DFT results

| Compound | Space group | System | Method | Remark | Formation enthalpy [eV] |
|---|---|---|---|---|---|
| AgCuNiSn | R-3m, no. 166 | neutral vacant Sn site (next to 2 Cu and 6 Ni), 32-atom cell, from the pure elements | LDA | doubtful: it includes the strain energy of another functional's geometry | 1.75 |
| In5Ga2P4As3 | Cm, no. 8 | neutral vacant P site (site 4 of 4), 42-atom cell, from the pure elements | r²SCAN+rVV10 | - | 3.00 |
| TaNb2C3 | C2/m, no. 12 | neutral vacant Nb site (site 1 of 3), 36-atom cell, from the pure elements | PET-OMat-S (machine-learned potential) | - | 3.73 |
| LaIr3Zn2 | P6/mmm | neutral Ir vacancy, 36-atom cell, from the pure elements | GGA-PBEsol | - | 1.13 |
| Zr3Co2PdAl3 | P31m, no. 157 | neutral Al antisite on the Co site, 27-atom cell, from the pure elements | GGA-PBEsol | - | 0.32 |
| La5ZnPb3 | P63/mcm | neutral La-on-Zn antisite, 36-atom cell, from the pure elements | HSE06 | doubtful: it includes the strain energy of another functional's geometry | 1.33 |
| In7GaSb8 | Pmm2 | neutral Sb vacancy (site 2 of 6), 32-atom cell, from the pure elements | HSE06 | doubtful: it includes the strain energy of another functional's geometry | 2.77 |
| lithium aluminum diselenide | Pna2_1, no. 33 | neutral vacant Se site (site 1 of 2), 32-atom cell, from the pure elements | HSE06 | - | 3.57 |
| Pt2Te3 | R-3c, no. 167 | neutral vacant Te site, 30-atom cell, Te-rich | BEEF-vdW | doubtful: it includes the strain energy of another functional's geometry | 1.27 |
| Ta2Se9 | P-1, no. 2 | neutral vacant Se site (site 4 of 9), 44-atom cell, Ta-rich | vdW-DF2 | doubtful: it includes the strain energy of another functional's geometry | -0.27 |
| Ag3Zn4Al2 | C2/m | neutral Zn vacancy (next to 6 Ag, 2 Al and 4 Zn), 36-atom cell, from the pure elements | PET-OMat-S (machine-learned potential) | - | 0.29 |
| KTlCl2 | P4/mmm, no. 123 | neutral vacant Tl site, 32-atom cell, from the pure elements | GGA-PBEsol | - | 1.86 |
| In4As3Sb | P1, no. 1 | neutral As antisite on the Sb site, 32-atom cell, from the pure elements | HSE06 | doubtful: it includes the strain energy of another functional's geometry | -0.23 |
| Si4C | C2/m, no. 12 | neutral vacant Si site (site 3 of 4), 30-atom cell, Si-rich | r²SCAN | - | 1.44 |
| CrMnCoSi | F-43m, no. 216 | neutral Mn antisite on the Si site, 32-atom cell, from the pure elements | r²SCAN | doubtful: the cell may not be fully relaxed | -3.34 |
| CaMg2Pt | Pnma, no. 62 | neutral Ca antisite on the Pt site, 32-atom cell, from the pure elements | PET-OMAD-S (machine-learned potential) | - | 3.99 |
| TiNiC | P-62m, no. 189 | neutral vacant Ni site, 27-atom cell, from the pure elements | GGA-PBEsol | - | 1.01 |
| Ta3W5C3N5 | Pm, no. 6 | neutral vacant N site (site 4 of 5), 32-atom cell, from the pure elements | PET-MAD-S 1.6 (machine-learned potential) | doubtful: it relaxed to a cell whose proportions differ from the given one's by over 8% | 0.87 |
| YPd3Se4 | Pm-3n, no. 223 | neutral interstitial O, 32-atom cell, from the pure elements | GGA-PBEsol | - | 1.49 |
| K3Cu3As2 | R-3m | neutral Cu-on-As antisite, 32-atom cell, from the pure elements | PET-OMat-S+D3(BJ) (machine-learned potential) | - | 3.44 |
| BaRh2B2 | I4/mmm, no. 139 | neutral vacant B site, 25-atom cell, from the pure elements | HSE06 | doubtful: it includes the strain energy of another functional's geometry | 1.74 |
| Ru2CoNi2Al3 | R3m | neutral Ru-on-Al antisite (site 2 of 3), 32-atom cell, from the pure elements | SevenNet-l3i5 (machine-learned potential) | - | 2.00 |
| NbSi3C4 | Pm, no. 6 | neutral vacant Si site (site 4 of 6), 32-atom cell, from the pure elements | HSE06 | doubtful: it includes the strain energy of another functional's geometry | 4.24 |
| Fe2AlSi | Pm-3m | neutral Al vacancy (8-fold site), 32-atom cell, from the pure elements | vdW-DF2 | doubtful: it includes the strain energy of another functional's geometry | 2.15 |